Task: estimate the r²SCAN+rVV10, with faces that a learned potential relaxed and DFT didn't result for KLiIn<sub>2</sub>S<sub>4</sub> (space group I-42m, tetragonal) (face: (0 0 1)).
Answer: formation energy of a 5 nm particle, from slabs that a learned potential relaxed and DFT didn't -0.944 eV per atom

Q: What does r2SCAN give for BaHf<sub>6</sub>Ta<sub>2</sub>Sb<sub>4</sub>S<sub>24</sub> (space group P1, triclinic)?
A: The bulk modulus is 23 GPa.

Task: estimate the r2SCAN result for Rh<sub>5</sub>AgSn<sub>2</sub> (space group Pbam, orthorhombic).
Answer: magnetic moment 0.00 μB/atom

Q: What does r2SCAN give for Li<sub>4</sub>MgGa<sub>2</sub>SnO<sub>8</sub> (space group C2/m, monoclinic)?
A: The density is 4.90 g/cm³, the energy above competing phases is 43 meV/atom and the cohesive energy is 4.69 eV/atom.

Q: What does PBEsol give for KTi3N4 (space group R-3m)?
A: The shear modulus is 119 GPa and the Young's modulus is 294 GPa.

Task: estimate the r2SCAN result for Ta<sub>2</sub>CN (space group P4/mmm, tetragonal).
Answer: calculated band gap 0.00 eV

Q: What does r2SCAN give for BaZn<sub>3</sub>(NH<sub>2</sub>)<sub>3</sub>ClF<sub>4</sub> (space group P1, triclinic)?
A: The hole self-trapping energy is 1.30 eV and the depth of the self-trapped hole's level is 2.67 eV.

Q: What does r2SCAN give for Sc<sub>32</sub>N<sub>31</sub> (space group Pm-3m, cubic) (no spin)?
A: The density is 4.27 g/cm³, the cohesive energy is 6.56 eV/atom and the states at Fermi level is 0.06 per eV per atom.